C18H18ClN3O4 in P1 by r2SCAN+rVV10 => NN H–O separation 0.98 Å, NN H–N separation 1.02 Å, NN C–H separation 1.08 Å, NN C–O separation 1.23 Å, NN C–N separation 1.28 Å, shortest C–C bond length 1.38 Å
intermetallic BaSr9Ca4 in P6_3/mmc by r2SCAN meta-GGA => NN Ba–Sr separation 3.76 Å, shortest Ca–Ca bond length 3.78 Å, NN Sr–Ca separation 4.05 Å
Au6Sr2SiAs in Pmmn by r2SCAN meta-GGA => NN Au–Si separation 2.37 Å, NN Au–As separation 2.48 Å, NN Sr–As separation 3.32 Å
strontium lanthanum tin oxide SrLa2SnO6 in R-3 by r2SCAN meta-GGA => NN Sn–O separation 2.08 Å, NN La–O separation 2.37 Å, NN Sr–O separation 2.46 Å
RbFeRu2O8 in C2/m by r2SCAN+U => NN Ru–O separation 1.72 Å, NN Fe–O separation 1.96 Å, NN Rb–O separation 2.96 Å
mercury manganese fluoride HgMnF2 in R-3m by r2SCAN+U+rVV10 => NN Mn–F separation 2.13 Å, NN Hg–F separation 3.11 Å
intermetallic TiCrNi6 in P-6m2 by r2SCAN meta-GGA => shortest Ni–Ni bond length 2.44 Å, NN Cr–Ni separation 2.51 Å, NN Ti–Ni separation 2.51 Å
ordered Sr0.875Ca0.125 in Fm-3m by r2SCAN meta-GGA => NN Sr–Ca separation 4.28 Å, shortest Sr–Sr bond length 4.28 Å
intermetallic ZrMoCr4 in F-43m by r2SCAN meta-GGA => shortest Cr–Cr bond length 2.46 Å, NN Mo–Cr separation 2.89 Å, NN Zr–Cr separation 2.89 Å
ordered Hf0.5Ti0.5O2 in Cmmm by r2SCAN meta-GGA => NN Ti–O separation 1.96 Å, NN Hf–O separation 2.06 Å
intermetallic Mn2FeRu in I4/mmm by r2SCAN meta-GGA => NN Fe–Ru separation 2.60 Å, shortest Mn–Mn bond length 2.60 Å
Pa2FeGeO8 in Cmmm by r2SCAN+U => NN Ge–O separation 1.90 Å, NN Fe–O separation 1.95 Å, NN Pa–O separation 2.12 Å